The band of the umbrella of CH3 bonded to Si (3 modes per cell) at the reacting site after the step SiMe3(NMe2) → SiMe3* + NMe2* on bare Si(100), with buckled dimers (p(2×2)) (1.2 nm² cell) was studied in DFT-PBEsol (remark: the product may have lower forms), where its harmonic wavenumber (intensity-weighted mean) equals 1190 cm-1. Within r2SCAN+rVV10, a loss peak (mostly the O-H stretch of OH bonded to Si) in the infrared difference spectrum (after less before, reacting groups only, field normal to the surface, 20 cm-1 line width) of the step O-H* + Ru(EtCp)(dmpd) → O-Ru(EtCp)* + Hdmpd (dmpd = 2,4-dimethylpentadienyl) on α-cristobalite SiO2(101) with a single-silanol density of 4.9 nm⁻² (1.6 nm² cell) (remark: such values missed their lab check in r2SCAN+rVV10; the product may have lower forms) is found to have a harmonic wavenumber of 3772 cm-1. The (H(i) + V(Zr)) complex in ordered Hf0.5Zr0.5O2 (space group Pc) (polar orthorhombic phase, Hf and Zr in alternate (001) planes, charge -3, C1 symmetry, local vibrational mode: the highest of 2, mainly a stretch of O-H) was studied in RPBE at r2SCAN's lattice, where its harmonic wavenumber equals 3663 cm-1. Within HSE06 at r2SCAN's lattice, the (Ti(Si) + C(Si)) complex in beta-silicon nitride (space group P6_3/m) (charge +1, C1 symmetry, local vibrational mode: the 2nd highest of 2) is found to have a harmonic wavenumber of 1301 cm-1. Within rev-vdW-DF2, the band of the skeletal bend at W bonded to five F and two O (mixed with the Hf-F stretch of F bonded to Hf and W; skeletal bend at Hf bonded to F and six O; the 2nd highest in wavenumber of 3 such; 3 modes per cell) at the reacting site after the step O-H* + WF6 → O-WF5* + HF on HfO2(-111) (monoclinic, hydroxylated, terminal OH 2.3/nm², bridging OH 2.3/nm²) (1.3 nm² cell) (remark: such values missed their lab check in r2SCAN+rVV10; the product may have lower forms; less sure, as it couples to atoms that were held) is found to have a harmonic wavenumber (intensity-weighted mean) of 405 cm-1. H(i) in α-alumina (charge +1, C1 symmetry, local vibrational mode: the 3rd highest of 3, a bend or wag of H across its bond to O) was studied in HSE06 at r2SCAN's lattice, where its harmonic wavenumber equals 980 cm-1. C(i) in β-gallium oxide (charge 0, at a 3-fold site of O, C1 symmetry, local vibrational mode: the highest of 2, mainly a stretch of O-C) was studied in DFT-r2SCAN (remark: its lab check passed, but had no case like this), where its harmonic wavenumber equals 1543 cm-1, its harmonic wavenumber (¹³C in place of ¹²C at the defect's C) equals 1509 cm-1 and its harmonic wavenumber (¹⁸O in place of ¹⁶O at an O 1.25 Å from the defect's C) equals 1505 cm-1. The band of the antisymmetric deformation of CH3 bonded to N (12 modes per cell) at the reacting site after the step O-H* + Hf(NMe2)4 → O-Hf(NMe2)3* + HNMe2 on germanium (100)-(2×1) surface with one OH group and one hydrogen atom per dimer and the groups lined up on one side of the row (1.3 nm² cell) was studied in DFT-PBEsol (remark: the product may have lower forms), where its harmonic wavenumber (intensity-weighted mean) equals 1416 cm-1.